Computed values

crystal & symmetry & method & result \\
\hline
InAl8 & I4/mmm & r2SCAN meta-GGA & formation energy from the elements 0.09 eV atom⁻¹ \\
CsRb$_{2}$AgF$_{4}$ & #63 & r2SCAN shifted to the HSE06 gap & RI at 589 nm (along a) 1.52; RI at 589 nm (along b) 1.52; refractive index at 589 nm for light polarized along c 1.51 \\
RbAgPo & #194 & r2SCAN+rVV10 & formation energy from the elements -0.60 eV atom⁻¹ \\
La$_{3}$Ni$_{4}$Cu$_{2}$ & #12 & r2SCAN meta-GGA & R(450 nm) 57 %; R(550 nm) 57 %; R(633 nm) 58 %; R(650 nm) 59 % \\
ScCoAl4 & Pmma & r2SCAN meta-GGA & R(450 nm) 52 %; R(550 nm) 53 %; R(633 nm) 59 %; R(650 nm) 60 % \\
Zr$_{2}$Mo$_{4}$C$_{3}$As$_{3}$ & #15 & r2SCAN meta-GGA & average volume per atom 14.2 Å³/atom \\
SrSO4 & Pnma & HSE06 hybrid DFT & computed electronic band gap 7.75 eV \\
Mn$_{3}$OF$_{6}$ & #1 & r2SCAN+U & shortest Mn–O distance 1.84 angstrom; shortest Mn–F distance 1.85 angstrom \\